DFT results

- K5Pb24 (I-43m): r²SCAN average K Bader charge 0.74 e, average Pb Bader charge -0.15 e
- Sc3CrS6 (R-3): r²SCAN shear modulus μ 45.8 GPa, tensile modulus 113 GPa, negative ratio of transverse to axial strain 0.23, calculated density 3.12 g/cm3, K 70.2 GPa, universal anisotropy index (5G_V/G_R + K_V/K_R − 6) 0.04
- lanthanum magnesium titanate (P2_1/c): r2SCAN shifted to the HSE06 gap refractive index at 589 nm for light polarized nearly perpendicular to the ab plane 2.15, n_b(589 nm) 2.15, principal refractive index at 589 nm (9° from a) 2.17
- CuAl7 (Fm-3m): r²SCAN real part of the dielectric constant at a wavelength of 633 nm -38, optical dielectric constant (imaginary part, 633 nm) 33
- NdPt2Ge2 (P4/nmm): r²SCAN electron occupation of the 5d subshell per neodymium atom 2.2, occupied Nd 5d band center relative to the Fermi level -2.75 eV, electron occupation of the 5d subshell per platinum atom 9.0, occupied Pt 5d band center relative to the Fermi level -4.01 eV, electron occupation of the 4s subshell per germanium atom 1.4, occupied Ge 4s band center relative to the Fermi level -9.43 eV
- Mg6AgGa2 (C2/m): r²SCAN average Mg Bader charge 1.16 e, average Ag Bader charge -1.73 e, average Ga Bader charge -2.61 e
- LiGaZrCl6 (P-31c): r2SCAN+rVV10 valence-band hole effective mass within the ab plane 0.85 m_0, hole effective mass along the c axis 0.74 m_0
- Ba2SrBi2 (P-3m1): r2SCAN+rVV10 Ba–Bi nearest-neighbor distance 3.46 Å, Sr–Bi nearest-neighbor distance 3.71 Å
- LaMgRhSn2 (P4/nmm): r²SCAN imaginary dielectric function ε_2 (interband only) at 3 eV 11, imaginary dielectric function ε_2 (interband only) at 5 eV 6.9
- PdGa2I4Br2Cl2 (C2/m): r2SCAN+rVV10 I quadrupolar coupling magnitude 998 MHz, max. NQR freq. (I) 295 MHz, principal EFG component V_zz at the Br site 41.6 ×10²¹ V/m², η_Q(Br) 0.01, Br quadrupolar coupling magnitude 310 MHz, max. NQR freq. (Br) 155 MHz
- TiPt (P2_1/m): r²SCAN average Bader volume of Ti 9.7 Å³, average Bader volume of Pt 21.4 Å³
- Mg3CrN4 (Pmn2_1): r²SCAN average Mg Bader charge 1.70 e, average Cr Bader charge 1.87 e, average N Bader charge -1.75 e